Calculations on VLuN2 (space group P63/mmc, #194) with HSE06 hybrid DFT (remark: doubtful: the gap is so narrow that the bands may be inverted) yield a hole mass (harmonic mean over directions) of 0.222 m_e.
Calculations on ZrLaBa2O6 (space group C2/m, #12) (at 8 GPa) with DFT (PBEsol) yield a lowest optical phonon at the zone centre (negative if imaginary) of 61.56 cm⁻¹.
Calculations on InRu2Y3 (space group P4/mmm, #123) (+2% biaxial strain in the (110) plane) with SevenNet-l3i5 (machine-learned potential) (remark: without LO-TO splitting) yield a highest zone-center phonon frequency of 180 cm⁻¹.
Calculations on RhTiZr2 (space group P4/mmm, #123) with HSE06 hybrid DFT yield a formation energy of -0.46 eV per atom.
Calculations on Ag2Rb2SeTe (space group P-6m2, #187) (-2% biaxial strain in the (10-10) plane) with r2SCAN meta-GGA yield a lowest optical phonon at the zone centre (negative if imaginary) of 41.23 cm⁻¹.
Calculations on Ti4N2PSe (space group P-6m2) with DFT (PBEsol) yield an elastic constant C33 of 361.6 GPa, an elastic constant C44 of 159.1 GPa, a Poisson's ratio (Hill average) of 0.229, a longitudinal speed of sound in a polycrystal of 8.148 km/s, a transverse speed of sound in a polycrystal of 4.833 km/s and an elastic Debye temperature of 691.1 K.
With PBEsol+SOC, we obtain for SnFeAg2S4 (space group Fmm2, #42) a largest spin moment on one atom of 3.031 μB and a largest orbital moment on one atom, in size of 0.030 μB.
With r²SCAN+SOC, we obtain for In2CF2 (space group P-3m1, #164) a formation energy of -1.00 eV per atom.
With optB88-vdW, we obtain for CaAg3Zn2 (space group Cmmm) a volume of 19.2 Å³ per atom.
Calculations on Ca4TeSIBr (space group P2/m, #10) with DFT (PBEsol) yield a bulk modulus of 35 GPa.
Calculations on Ba2SrSeO6 (space group Fm-3m) with r2SCAN meta-GGA (remark: without LO-TO splitting) yield a highest zone-center phonon frequency of 725 cm⁻¹.
Calculations on Sn2VTa (space group I4mm, #107) (at 1 GPa) with PET-OMAD-S (machine-learned potential) yield a volume of 20.3 Å³ per atom.